{"compound": "hexagonal Mg3Ru2IrSn3", "space_group": "P-62m", "method": "r²SCAN", "colour CIELAB (L*)": 73, "colour CIELAB (a*)": 3, "colour CIELAB (b*)": 10, "colour CIELAB (C*)": 11}
{"compound": "CuScSnS3", "space_group": "Cmc21", "method": "r²SCAN", "theoretical least direct gap slope with log volume [eV]": -0.33, "hydrostatic bulk modulus [GPa]": 44.4}
{"compound": "PtC6N4H12Cl2", "space_group": "P-1", "method": "r2SCAN+rVV10", "distance to the next valence band [eV]": 0.04}
{"compound": "Ti2NbP2", "space_group": "P4/mbm", "method": "r²SCAN", "elastic constant (C11) [GPa]": 285, "elastic constant (C12) [GPa]": 81.9, "elastic constant (C13) [GPa]": 123, "elastic constant (C33) [GPa]": 266, "elastic constant (C44) [GPa]": 104, "elastic constant (C66) [GPa]": 95.3}
{"compound": "Ho2HgO4", "space_group": "C2/m", "method": "HSE", "remark": "4f levels left out", "theoretical band gap [eV]": 3.66}
{"compound": "Ba3Pd4Bi2Sb2", "space_group": "P-3m1", "method": "r2SCAN+rVV10", "density [g/cm³]": 7.69}
{"compound": "Sm3Si2O6Cl5", "space_group": "C2/m", "method": "r²SCAN", "electron mass (along b) [m_e]": 0.68, "electron mass (along a) [m_e]": 4.6, "electron mass (normal to the ab plane) [m_e]": 20}
{"compound": "tetragonal ScZr2ZnN", "space_group": "P4/mmm", "method": "r²SCAN", "field gradient Vzz (N) [×10²¹ V/m²]": 0.58, "field gradient's asymmetry (N)": 0.00, "quadrupole coupling size (N) [MHz]": 0.286, "highest NQR line (N) [MHz]": 0.215}
{"compound": "monoclinic FeIr", "space_group": "Cm", "method": "r²SCAN", "elastic constant (C46) [GPa]": 5.6}
{"compound": "orthorhombic KCu2NbS4", "space_group": "Ama2", "method": "r²SCAN", "gap slope with pressure [meV/GPa]": -28.1, "theoretical gap slope with log volume [eV]": 0.64, "theoretical least direct gap slope with log volume [eV]": 0.32, "hydrostatic bulk modulus [GPa]": 22.8}
{"compound": "tetragonal CaAu6Ga", "space_group": "P4/mmm", "method": "r²SCAN", "mean interband ε2 from 800 to 2500 nm": 47}
{"compound": "orthorhombic Tl2PdBrCl3", "space_group": "Amm2", "method": "HSE", "theoretical least direct gap [eV]": 2.49, "theoretical band gap with spin-orbit coupling [eV]": 1.71, "theoretical least direct gap with spin-orbit coupling [eV]": 2.45}
{"compound": "tetragonal CePa8", "space_group": "I4/mmm", "method": "r²SCAN", "states at the Fermi level [per eV per atom]": 1.68}
{"compound": "tetragonal NbVW6", "space_group": "P4/mmm", "method": "r²SCAN", "elastic constant (C11) [GPa]": 447, "elastic constant (C12) [GPa]": 227, "elastic constant (C13) [GPa]": 185, "elastic constant (C33) [GPa]": 488, "elastic constant (C44) [GPa]": 111, "elastic constant (C66) [GPa]": 154}
{"compound": "tetragonal ScZr2Ir3", "space_group": "P4/mmm", "method": "r²SCAN", "states at the Fermi level per eV per atom of its element (Sc 3d)": 0.38, "states at the Fermi level per eV per atom of its element (Zr 4d)": 0.60, "states at the Fermi level per eV per atom of its element (Ir 5d)": 0.47}
{"compound": "rhombohedral Sc4Ir2Pd", "space_group": "R-3m", "method": "r²SCAN", "plasma frequency [eV]": 4.09, "rms Fermi velocity [×10⁵ m/s]": 4.85, "resistivity times mean free path [×10⁻¹⁶ Ω m²]": 14.7, "lowest plasma frequency [eV]": 4.06, "highest plasma frequency [eV]": 4.17, "resistivity times mean free path along best axis [×10⁻¹⁶ Ω m²]": 14.0}
{"compound": "rhombohedral Na3In3RhO8", "space_group": "R-3m", "method": "r2SCAN shifted to the HSE06 gap", "theoretical onset above band gap [eV]": 0.06, "onset of direct absorption at 10 per μm [eV]": 3.13, "direct absorption at 589 nm [per μm]": 4.7, "efficiency of an ideal solar cell 0.5 μm thick by direct absorption [%]": 16.8}
{"compound": "orthorhombic Y2Fe2RhIr2B4", "space_group": "Fmmm", "method": "r²SCAN", "states at the Fermi level [per eV per atom]": 0.38}
{"compound": "MnAu5Zn6", "space_group": "Immm", "method": "r²SCAN", "resistivity times mean free path along worst axis [×10⁻¹⁶ Ω m²]": 12.8, "spin polarisation of current [%]": 50}
{"compound": "trigonal LiTl3Cr2Cl9", "space_group": "P-3m1", "method": "r2SCAN+U shifted to the HSE06 gap", "refractive index at 589 nm (across c)": 1.87, "refractive index at 589 nm (along c)": 1.70}
{"compound": "Ca2Zn6Al", "space_group": "P-3m1", "method": "r²SCAN", "plasma frequency [eV]": 5.28, "rms Fermi velocity [×10⁵ m/s]": 7.38, "resistivity times mean free path [×10⁻¹⁶ Ω m²]": 14.2, "lowest plasma frequency [eV]": 5.14, "highest plasma frequency [eV]": 5.55, "resistivity times mean free path along best axis [×10⁻¹⁶ Ω m²]": 12.8}
{"compound": "cubic Cs2PbNiCl6", "space_group": "Fm-3m", "method": "r2SCAN+U+rVV10", "largest spin moment within a sphere [μB]": 1.67}
{"compound": "KSn2P2", "space_group": "R-3m", "method": "r2SCAN+rVV10", "interband ε2 (0.5 eV)": 0.00, "interband ε2 (0.75 eV)": 0.01, "interband ε2 (1 eV)": 2.6, "interband ε2 (1.25 eV)": 14, "interband ε2 (1.5 eV)": 6.9, "interband ε2 (2 eV)": 4.7}
{"compound": "trigonal Cs2MnRhH6", "space_group": "P-3m1", "method": "r²SCAN", "mean Bader basin volume (Cs) [Å³]": 41.2, "mean Bader basin volume (Mn) [Å³]": 15.3, "mean Bader basin volume (Rh) [Å³]": 18.2, "mean Bader basin volume (H) [Å³]": 11.0}
{"compound": "Sr2MgPt2Al", "space_group": "Ibam", "method": "r²SCAN", "colour CIELAB (L*)": 84, "colour CIELAB (a*)": -2, "colour CIELAB (b*)": 16, "colour CIELAB (C*)": 16}
{"compound": "C15H14N2O4", "space_group": "C2/c", "method": "r2SCAN+rVV10 shifted to the HSE06 gap", "refractive index at long wavelengths": 1.72, "electronic permittivity": 2.95, "refractive index at 589 nm": 1.75, "birefringence at long wavelengths": 0.155, "birefringence at 589 nm": 0.164, "Abbe number": 29}
{"compound": "orthorhombic Nb3V3Sn2", "space_group": "Pmm2", "method": "r²SCAN", "formation energy [eV/atom]": -0.12}
{"compound": "CeOsSi3", "space_group": "I4mm", "method": "r²SCAN", "states at the Fermi level per eV per atom of its element (Ce 5d)": 0.19, "states at the Fermi level per eV per atom of its element (Ce 4f)": 1.84, "states at the Fermi level per eV per atom of its element (Os 5d)": 0.32, "states at the Fermi level per eV per atom of its element (Si 3p)": 0.16}
{"compound": "rhombohedral CaSnSe3", "space_group": "R-3", "method": "r2SCAN+rVV10", "distance to the next valence band [eV]": 0.00}
{"compound": "rhombohedral YInGa2I6", "space_group": "R3", "method": "r2SCAN+rVV10", "energy above hull [meV/atom]": 102, "cohesive energy [eV/atom]": 3.00, "density [g/cm³]": 4.49, "formation energy with spin-orbit coupling [eV/atom]": -0.803}
{"compound": "triclinic C14H13Cl2NO2S", "space_group": "P-1", "method": "r2SCAN+rVV10 shifted to the HSE06 gap", "onset of direct absorption at 1 per μm [eV]": 4.50, "theoretical onset above band gap [eV]": 0.02, "onset of direct absorption at 10 per μm [eV]": 4.80, "direct absorption at 589 nm [per μm]": 0.00, "efficiency of an ideal solar cell 0.5 μm thick by direct absorption [%]": 0.0}
{"compound": "rhombohedral Pt3Ag2", "space_group": "R-3m", "method": "r²SCAN", "unscreened plasma energy of free electrons [eV]": 6.85, "least unscreened plasma energy over polarisations [eV]": 4.67, "lowest plasmon [eV]": 23.92, "plasmonic quality −ε1/ε2 at 633 nm": 0.83, "sunlight absorbed by an opaque piece [%]": 28, "daylight through a 10 nm film [%]": 28}